Calculated properties

r2SCAN ΔSCF on r2SCAN+rVV10 geometries predicts that a surface Ir atom (bonded to 9 Ir, and to Cl of the adsorbate; 1.2 Å below the adsorbate-free surface's top heavy atom) beside intact adsorbed AlCl3 on Ir(111) with a quarter monolayer of O adsorbed at fcc hollows in a (2×2) pattern (surface concentration Γ = 0.98 nm⁻²) (remark: its lab check passed, but had no case like this) has an Ir 4f7/2 BE (vs. E_F, one-point calibration to experiment) of 60.44 eV, an Ir 4f7/2 BE shift from the substrate signal of -0.37 eV, an initial-state contribution to the Ir 4f7/2 core-level shift relative to the substrate peak of -0.42 eV and a final-state component of the Ir 4f7/2 CLS (referenced to the substrate line) of 0.05 eV.